Calculated properties

Compound	Space group	System	Functional	Remark	Result
gas-phase ion-pair formation e⁻ + Ni(MeCp)H → Ni(MeCp)⁺ + H⁻ + e⁻	-	-	CCSD(T)//ωB97X-D3(BJ)	not checked against measurements; a ground state's spin is unsure	reaction threshold energy from thermochemistry at 0 K 8.83 eV
β-Ga2O3	-	Zn-Be pair (Zn(Ga)–Be(Ga)), lowest-energy configuration for each charge state	HSE06	the supercell may bias an open shell's anisotropy; not checked against measurements	dE_f/dε_∥ ((001) biaxial strain, tension positive, charge state -1, EF = E_VBM) 63 meV/%; formation energy strain slope, uniaxial tension ∥ [100], q = -1, EF − E_VBM = 0 2 meV/%
[Ru(C6H4O2)3]3- in aqueous media	-	octahedral, doublet, ligand bound by 6 phenolic O; ligand, in any protonation state: catecholate	B3LYP-D4/C-PCM with no outer waters	-	vibrational ZPE 680.6 kJ/mol; coordination number of Ru 6
alpha-Al2O3	R-3c	interstitial Fe, net spin 2 μB at charge +2 and 3 μB at charge +1, in a metastable form at charge +2	DD-r2SCAN	a lower electronic state was found; such values missed their lab check	luminescence band width at 0 K for capture of an electron by the defect with charge +2 0.85 eV; PL band width W(0 K) for hole capture by the +1 state 0.82 eV
aqueous conversion of [Hf(C6H4O2)2(OH)2]²⁻ (distorted octahedral, singlet, ligand bound by 4 phenolic O) to [Hf(C6H4O2)(C6H5O2)(OH)3]²⁻ (octahedral, singlet, ligand bound by 3 phenolic O, protonated at phenolic O)	-	balanced by liquid water; ligand, in any protonation state: catecholate	LC-ωPBE-D3(BJ)/SMD//B3LYP-D4 with no outer waters	not checked against measurements	change in standard Gibbs free energy at 25 °C 19.2 kJ/mol
perovskite SrHfO3 with 1 Cd for Sr in 8 formula units	-	stress-free, space group P-4m2, pseudocubic axes a ≤ b ≤ c	PBEsol on r2SCAN+rVV10 geometries	not checked against measurements	mean Born dynamical charge of hafnium in the a direction 5.66 e; mean Born charge of hafnium in the b direction 5.66 e; Born effective charge along c averaged over all Hf ions 5.81 e; mean Born dynamical charge of oxygen in the a direction -2.71 e; mean Born charge of oxygen in the b direction -2.71 e; Born effective charge along c averaged over all O ions -2.81 e
α-cristobalite SiO2(101) with 4.9 Q³ silanols/nm²	-	C atom (in C3H7O2V; bonded to 3 H and C; one of 2 alike) of the adsorbed product of the step O-VO(OiPr)2* + H → O-VO(OiPr)* + iPrOH (earlier: VO(OiPr)3 binds at O-H and loses OiPr as iPrOH), coverage = 0.61/nm2	r2SCAN+rVV10	the product may have lower forms	bond distance R(C–H) 1.09 Å; bond length d(C-C) 1.52 Å; vertical distance above the highest heavy atom of the adsorbate-free surface 3.4 Å
gaseous WF5(SH)	-	name: pentafluoro(sulfanyl)tungsten	CCSD(T)//ωB97X-D3(BJ)	not checked against measurements	vertical ionization potential 11.06 eV; adiabatic ionisation potential (AIP) 10.05 eV; VEA 2.85 eV; electron affinity (adiabatic) 3.34 eV; anion vertical electron detachment energy (VEDE) 3.75 eV
hexagonal GaN	-	Zn-Cd pair (Zn(Ga)–Cd(Ga)), charge -1, spin 1/2, about C1 symmetry, nucleus: Ga with 4 N at 1.92 to 1.95 Å, 1.92 Å from the atom with the most spin	DD-PBE0 on HSE06 geometries	the isotropic part lacks core polarization	Fermi contact term for ⁶⁹Ga -78.2 MHz; ⁶⁹Ga anisotropic hyperfine parameter b (A∥ = a + 2b) -1.88 MHz
LaAlO3 in non-crystalline form	-	one H2O molecule, site of lowest insertion energy in one supercell, nearest atom of the unperturbed glass 2.4 Å from its center, tightest contact H–O 1.48 Å, thermal motion neglected	r2SCAN+rVV10	a learned potential made the glass; for the intact gas, which may also react with the glass	7th largest harmonic wavenumber of the guest species with the host immobilized 420 cm⁻¹; 8th largest harmonic wavenumber of the guest species with the host immobilized 320 cm⁻¹; 9th largest harmonic wavenumber of the guest species with the host immobilized 290 cm⁻¹
gas-phase dissociative ionization e⁻ + VCl3(OSiMe3) → VCl3 + OSiMe3⁺ (rearranged) + 2 e⁻	-	-	ωB97M-V//ωB97X-D3(BJ)	not checked against measurements	reaction threshold energy from thermochemistry at 0 K 9.80 eV
an extra Ir atom in hydrogenated amorphous carbon (a-C:H) with 36% H	-	mean over cells' lowest sites	DD-PBE0 on r2SCAN geometries	not checked against measurements; the glass is a bond-switching model; charge or spin leaves the guest in some cells	(+1/0) charge transition level above the VBM 0.74 eV; (0/-1) charge transition level above the VBM 2.41 eV
reaction CHCCHC* → 2 CHC* on Ni/Si-terminated NiSi(010) (axes b < a < c)	-	-	r2SCAN+rVV10//rev-vdW-DF2	the same calculation in rev-vdW-DF2 missed its lab check; the surface itself rearranges	Ea from the adsorbed reactant 1.39 eV
otherwise clean Ge(111)-2×2 with adatoms	-	reaction I* + H* → HI(g) (recombinative desorption) at an adatom and the nearest rest atom (Ge-I and Sn-H), 1.66 nm² cell	transition-state theory on rev-vdW-DF2//r2SCAN+rVV10	r2SCAN+rVV10 missed its lab check on barriers; the products lie above the transition state; the saddle may be that of another motion	log10[k(300 °C)/s⁻¹] 7.0; log10[k(400 °C)/s⁻¹] 7.9; log10[k(500 °C)/s⁻¹] 8.6
surface reaction AlH(CH3)2(a) → AlH(CH3)(a) + CH3(a) on Al-terminated RuAl(100) with F preadsorbed at 13.0 atoms nm⁻²	-	A = 1.07 nm²	harmonic transition-state theory on RPBE//rev-vdW-DF2	the barrier may be too high, as the path starts above the reactants' lowest state; the saddle has no imaginary mode on a rigid slab; the surface itself rearranges; the layer rearranges into a higher form than its reference, and a lower one may exist; any barrier to entering the layer is left out; the saddle is mainly another motion than the bond's breaking	log10 of the unblocked reaction probability per gas-surface encounter at 300 °C (no blocking by the layer) -15.9
As2Se3 in non-crystalline form	-	one CO molecule	r2SCAN on r2SCAN+rVV10 geometries	not checked against measurements; a learned potential made the glass	solution energy at the most stable site (relative to the free gas, negative if bound, median of 5 cells) 0.10 eV
ZrHfO4	Pc	Pt dopant on a Hf site, polar orthorhombic phase, Hf and Zr in alternate (001) planes, charge +1, spin 1/2, about C1 symmetry, nucleus: Zr with 7 O at 2.01 to 2.38 Å, 2.38 Å from the atom with the most spin	r2SCAN on HSE06 geometries	not checked against measurements	quadrupole interaction constant eQV_zz/h for zirconium-91 -44.4 MHz
hydroxylated monoclinic ZrO2(001), with 7.5 bridging OH per nm², after adsorbing 5.6 HCl per nm²	-	1.07 nm² cell	HSE06//r2SCAN+rVV10	a rebuilt layer, which a real surface needn't reach	shift of the vacuum level from the unmodified surface, relative to the potential deep in the slab 1.74 eV
Mo3Al	Pm-3n	W on Al's site	PBEsol on r2SCAN geometries	not checked against measurements	solution energy of W relative to bulk W and bulk Al 1.74 eV
Si2N2O	Cmc21	Al on Si's site next to a vacancy of O, in its lowest form at each charge	r²SCAN	not checked against measurements	minimum eigenvalue of the elastic dipole tensor P(q = +1), electron chemical potential at the VBM (positive for a defect that expands the host) -1.5 eV; intermediate principal value of the elastic dipole tensor (positive = expansive) for charge state +1, Fermi level at the VBM 9.2 eV; maximum eigenvalue of the elastic dipole tensor Pij for q = +1 and EF = E_VBM (positive = expansive) 10.8 eV
amorphous InGaO_x (In/Ga = 1/2)	-	O atom (bonded to 1 In and 2 Ga; 3.67 Å from the defect) at an O vacancy (charge +2; the missing O was bonded to 2 In and 1 Ga; nearest metals In at 2.1 Å, Ga at 2.2 Å, In at 2.5 Å, In at 2.9 Å and In at 3.1 Å)	LAK on r2SCAN geometries	such values missed their lab check; a learned potential made the glass; includes a lasting rearrangement of the glass	¹⁷O NMR quadrupolar coupling parameter C_Q 6.89 MHz
cubic diamond (C)	-	Sn-Al pair (Sn(C)–Al(C)), lowest-energy configuration for each charge state	DD-r2SCAN	-	(+1/0) charge transition level above the VBM 3.35 eV; pressure coefficient of the (+1/0) transition level relative to the valence band maximum 10 meV/GPa; d[EC − ε(+1/0)]/dP -5 meV/GPa
gas-phase ligand exchange via proton transfer TiI4 + CH3C(O)OH → Ti(CH3C(O)O)I3 + HI	-	-	transition-state theory with Eckart tunneling on r2SCAN-D4//ωB97X-D3(BJ)	the same calculation in ωB97M-V missed its lab check on rates	common logarithm of the high-pressure limiting rate coefficient in cm³ molecule⁻¹ s⁻¹ at 100 °C -16.8; common logarithm of the high-pressure limiting rate coefficient in cm³ molecule⁻¹ s⁻¹ at 200 °C -16.2; common logarithm of the high-pressure limiting rate coefficient in cm³ molecule⁻¹ s⁻¹ at 300 °C -15.8; common logarithm of the high-pressure limiting rate coefficient in cm³ molecule⁻¹ s⁻¹ at 400 °C -15.5
2H-AlN	-	Si-O pair (Si(Al)–O(N)), charge -1, spin 1/2, about Cs symmetry, nucleus: Al with 4 N at 1.88 to 1.90 Å, 3.26 Å from the atom with the most spin, mean of 2 alike	HSE06	the isotropic part lacks core polarization	principal ²⁷Al hyperfine coupling of smallest magnitude 22.3 MHz; ²⁷Al principal hyperfine constant Aii (middle in magnitude) 22.6 MHz; principal ²⁷Al hyperfine coupling of largest magnitude 27.5 MHz
rutile TiO2 with 2 Y for Ti and 1 O vacancy in 8 formula units	-	lowest arrangement found, (101) film clamped to the lattice of RuO2, space group P1, the ideal rutile cell's axes	PBEsol	not checked against measurements; the rutile cell is partly reconstructed; the film keeps a shear from its dopants' order	lattice constant a 4.644 Å; cell parameter along the b axis 4.475 Å; lattice parameter c 3.213 Å
ferroelectric Pca2_1 Hf0.5Zr0.5O2(001) film sandwiched between Pd(110) electrodes under short-circuit conditions	-	8 cation planes thick, ordered alloy, fcc Pd strained to fit the film, abrupt single-domain model, polarization counted from cubic fluorite, polarized from bottom to top, with one O moved from the film's outermost layer into the electrode at the top interface, one per 79 Å², neutral cell, planes counted from the interface that the polarization points away from	r2SCAN+rVV10	not checked against measurements; an electrode reconstructed; the defect may be spread over several sites	polar cation–anion offset (out of plane, cation plane no. 2) 0.28 Å; polar cation–anion offset (out of plane, cation plane no. 3) 0.29 Å; polar cation–anion offset (out of plane, cation plane no. 4) 0.29 Å; polar cation–anion offset (out of plane, cation plane no. 5) 0.29 Å; polar cation–anion offset (out of plane, cation plane no. 6) 0.30 Å; polar cation–anion offset (out of plane, cation plane no. 7) 0.31 Å
luzonite AlGa3As4	P-43m	Hf dopant on a Ga site, chemically ordered alloy	r2SCAN with HSE06 band edges	such peaks were too low in GaN; this method missed its lab check on levels	peak photon energy emitted if hole capture by the 0 charge state is radiative 1.27 eV
ferroelectric orthorhombic HfO2	-	Sr-Sr pair (Sr(Hf)–Sr(Hf)), charge -1, spin 1/2, about C1 symmetry, nucleus: Hf with 7 O at 2.04 to 2.22 Å, 2.1 Å from the atom with the most spin	PBEsol on HSE06 geometries	the electron may be partly the host's own	N↑ − N↓ in the atom's Voronoi cell -0.008 electrons
the reaction NHN* → N2* + H* on Ir(100)	-	-	RPBE//rev-vdW-DF2	-	Ea from the adsorbed reactant 0.98 eV
amorphous GaZnO_x (Ga/Zn = 1/1)	-	Zn atom (with a share of the trapped electrons; neighbours O at 1.97, 2.03 and 2.09 Å; nearest metal Ga at 2.43 Å; 1.87 Å from the defect) at an O vacancy with one H 2.8 Å away (charge -1; as H on metal; the missing O was bonded to 2 Ga and 1 Zn; the metals nearest to the vacant site are Ga at 1.5 Å, Zn at 1.9 Å, Ga at 2.1 Å, Zn at 3.3 Å and Ga at 3.4 Å)	LAK ΔSCF on r2SCAN geometries	not checked against measurements; a learned potential made the glass; metals trap two of the electrons; without the cell's charged background, about 0.2 eV higher per unit of positive charge	ΔEB(Zn 2p) with respect to the pristine-film Zn average -0.16 eV
V_In close to the interface of Al2O3 and In-terminated InP(001)	-	0.2 Å into the InP from interface 1, the upper cation-terminated (001) face of InP against Al2O3, site bonded to 3 O + 2 P	HSE06	one site in one model; one charge is only metastable; includes a wider rearrangement of the stack; not converged with the cell's size; a charge may be bound only by the small cell; this method missed its lab check	thermodynamic charge transition level ε(-1/-2) referenced to the InP valence band maximum -0.24 eV; trap depth below the InP conduction band edge, -1/-2 transition 1.56 eV; ε(-1/-2) − E_VBM, a-Al2O3 1.47 eV; EC − Et (-1/-2, a-Al2O3) 3.96 eV
amorphous In-Ga-Zn oxide (In:Ga:Zn = 5:1:6)	-	Ga atom (bonded to 5 O at 1.84 to 2.08 Å), defect-free, quenched sample 5	LAK on r2SCAN geometries	such values missed their lab check; a learned potential made the glass	C_Q(⁷¹Ga) 12.7 MHz